{"compound": "rutile TiO2 with 1 Zr for Ti in 16 formula units", "system": "stress-free, space group Fmmm, the ideal rutile cell's axes a ≤ b, single domain at 0 K and fixed strain", "method": "DFT (LDA)", "remark": "the same calculation in r2SCAN+rVV10 missed its lab check; functionals disagree on whether it's polar; undoped rutile TiO2 comes out much too soft", "dielectric constant along b between fields of ±1 MV/cm": 197, "electric-field-induced polarisation in the b direction under 1 MV/cm [μC/cm²]": 17.35, "energy storage density at 1 MV/cm along b [J/cm³]": 7.47}